Simulation summary

LDA run on BaAsO3 in R3m, #160 (remark: doubtful: it includes the strain energy of another functional's geometry) finished: ΔEf = -2.19 eV/atom
LDA run on D022 TaNi3 in I4/mmm finished: ΔEf = -0.41 eV/atom
BEEF-vdW run on VSn3S5Se3 in Pm (remark: doubtful: it relaxed to a cell whose proportions differ from the given one's by over 8%) finished: ΔEf = -0.45 eV/atom
r2SCAN run on Hf3V3C2N4 in P3m1, #156 finished: ΔEf = -1.26 eV/atom
optB86b-vdW run on Ge2ScSbSe5 in R3m, #160 (remark: doubtful: it includes the strain energy of another functional's geometry) finished: ΔEf = -0.63 eV/atom
PBEsol run on In2Ga2AsBi3 in Pmm2 finished: ΔEf = 0.02 eV/atom
TPSS run on Mg3BeN2O in P4/mmm, #123 finished: ΔEf = -1.39 eV/atom
HSE06 run on Ba-Al-Sn compound Ba2Al3Sn in Pmm2, #25 (remark: doubtful: it includes the strain energy of another functional's geometry) finished: ΔEf = -0.41 eV/atom
r2SCAN+SOC run on AgScS2 (silver scandium sulfide) in P-4m2, #115 finished: ΔEf = -1.31 eV/atom
r2SCAN run on InGaS2Te in Cc, #9 finished: ΔEf = -0.63 eV/atom
r2SCAN+rVV10+SOC run on Ca-Au-Zn compound Ca2AuZn6 in P-3m1, #164 finished: ΔEf = -0.33 eV/atom
MACE-MPA-0 (machine-learned potential) run on K2Sn2Se5O in P1, #1 finished: ΔEf = -0.76 eV/atom
MACE-MPA-0 (machine-learned potential) run on ZrFe4Au in F-43m finished: ΔEf = -0.17 eV/atom
PBEsol run on ordered Cd0.25Zn0.75Se in R3m, #160 finished: ΔEf = -0.63 eV/atom
HSE06 run on CuHg2GaSe2S2 in P1, #1 (remark: doubtful: it includes the strain energy of another functional's geometry) finished: ΔEf = -0.46 eV/atom
PBEsol run on Mg-Cu-Zn compound Mg2Cu3Zn3 in Amm2, #38 finished: ΔEf = -0.06 eV/atom
AM05 run on CaPd3B in P4mm finished: ΔEf = -0.54 eV/atom
r2SCAN-L run on Pb6S5Te in C2/m, #12 (remark: doubtful: it includes the strain energy of another functional's geometry) finished: ΔEf = -0.65 eV/atom
PET-MAD-S 1.6 (machine-learned potential) run on IrRhCuSi (iridium rhodium copper silicide) in F-43m, #216 finished: ΔEf = -0.49 eV/atom
r2SCAN run on Ca2GeAl in Cmcm, #63 finished: ΔEf = -0.50 eV/atom
AM05 run on K2PdF3Br in Amm2, #38 finished: ΔEf = -2.01 eV/atom
MACE-MPA-0 (machine-learned potential) run on MoTaAlC (molybdenum tantalum aluminum carbide) in P-6m2, #187 finished: ΔEf = -0.37 eV/atom
rev-vdW-DF2 run on Cu2GeSSe2 in Cmc21, #36 (remark: doubtful: it includes the strain energy of another functional's geometry) finished: ΔEf = -0.24 eV/atom
r2SCAN run on Sn3Si4 (tin silicide) in R-3m, #166 finished: ΔEf = 0.15 eV/atom